Formula	Symmetry	Functional	Result
SnV2O7	Pa-3	DFT (r2SCAN)	B/G 2.11; longitudinal elastic wave velocity (v_l) 5.79 km s⁻¹; transverse sound velocity 3.12 km s⁻¹; average acoustic velocity 3.48 km s⁻¹; Θ_D 404 K; lower limit of lattice thermal conductivity 1.0 W/m·K
hexagonal PrNHCl	P63mc	DFT (r2SCAN)	hole eff. mass (ab plane) 2.7 mₑ; m_h* along c 5.8 mₑ
hexagonal intermetallic MnCu3	P63/mmc	DFT (r2SCAN)	Mn 3d contribution to N(E_F) in states per eV per Mn atom 0.45; Cu 3d contribution to N(E_F) in states per eV per Cu atom 0.10
orthorhombic iron cobalt boride FeCoB	Pnma	DFT (r2SCAN)	nearest-neighbour Co–B distance 2.04 angstrom; nearest-neighbour Fe–B distance 2.28 angstrom
triclinic C12H14N2O4SZn	P-1	r2SCAN+rVV10	number of electrons in occupied 2p states per C atom 2.7; centroid of the occupied C 2p PDOS (E_VBM = 0) -5.21 eV; number of electrons in occupied 2p states per O atom 5.0; centroid of the occupied O 2p PDOS (E_VBM = 0) -3.50 eV; number of electrons in occupied 3p states per S atom 2.1; centroid of the occupied S 3p PDOS (E_VBM = 0) -5.04 eV
orthorhombic calcium palladium arsenide Ca2Pd3As5	Ibam	DFT (r2SCAN)	CIE L* 75; color coordinate a* 1; CIELAB b* 4; CIELAB chroma C* 4
tetragonal SrCuSeF	P4/nmm	DFT (r2SCAN)	average electron effective mass 0.30 mₑ
monoclinic RbBa(NH2)3	C2/c	DFT (r2SCAN)	C46 -2.0 GPa
orthorhombic intermetallic La2PdAu3	Pmm2	DFT (r2SCAN)	ε_1 at 633 nm -2.9; imaginary part of the relative permittivity at 633 nm 8.1
tetragonal intermetallic MgCrIr4Ga2	P4/mmm	DFT (r2SCAN)	atomic volume 13.9 Å^3/atom
triclinic C13H19ClO3	P-1	r2SCAN + spin-orbit coupling	VB spin splitting 0.00 meV; valence-band spin-splitting coefficient α 0.00 eV Å; SOC-induced conduction-band spin splitting 0.00 meV; conduction-band spin-splitting coefficient α 0.00 eV Å
tetragonal strontium platinum antimonide SrPt2Sb2	I4/mmm	DFT (r2SCAN)	density of electronic states at ε_F 0.36 per eV per atom
rhombohedral La8P3Se4S	R-3m	r2SCAN+rVV10	P-site V_zz -0.38 ×10²¹ V/m²; P-site field-gradient asymmetry parameter 0.83; S-site V_zz 0.50 ×10²¹ V/m²; S-site field-gradient asymmetry parameter 0.00; size of the S NMR quadrupolar coupling C_Q 0.834 MHz; position of the highest-frequency peak in the sulfur NQR spectrum 0.417 MHz
cubic manganese vanadium silicide Mn2VSi	Fm-3m	DFT (r2SCAN)	mean Bader charge on manganese atoms -0.24 e; mean Bader charge on vanadium atoms 0.93 e; mean Bader charge on silicon atoms -0.45 e
La3AsO7	Cmcm	DFT (r2SCAN)	electron effective mass along b 0.68 mₑ; m_e* along a 0.85 mₑ; c-axis electron effective mass 0.89 mₑ
cubic intermetallic ScMgZn2	Fm-3m	DFT (r2SCAN)	reflectance dip wavelength 520 nm; reflectance at the dip 41 %
VNi5Al4	P4/mmm	DFT (r2SCAN)	atomic volume 11.8 Å^3/atom
orthorhombic scandium silver silicide Sc3Ag4Si4	Immm	DFT (r2SCAN)	average imaginary part of the interband relative permittivity (800–2500 nm) 29
rhombohedral intermetallic Sc2Pd4GaSn	R-3m	DFT (r2SCAN)	C11 201 GPa; C12 115 GPa; C13 97.0 GPa; C33 224 GPa; C44 22.1 GPa; C14 -15.2 GPa
monoclinic CrP2O7	P21/c	hybrid DFT (HSE06)	computed band gap E_g 1.92 eV
rhombohedral intermetallic CaAu12In6	R-3	DFT (r2SCAN)	size of the In NMR quadrupolar coupling C_Q 242 MHz; position of the highest-frequency peak in the indium NQR spectrum 37.4 MHz
orthorhombic intermetallic Ho3Pd2Ga9	Immm	DFT (r2SCAN)	ε_2 at 3 eV excluding the intraband (Drude) term 18; ε_2 at 5 eV excluding the intraband (Drude) term 8.3
monoclinic scandium hafnium zirconium arsenide ScHf2ZrAs4	P2/m	DFT (r2SCAN)	atomic volume 20.0 Å^3/atom
monoclinic lanthanum gallium titanium oxide La8Ga2Ti2O19	Pm	DFT (r2SCAN)	effective mass of holes in the b direction 5.4 mₑ; m_h* along c 24 mₑ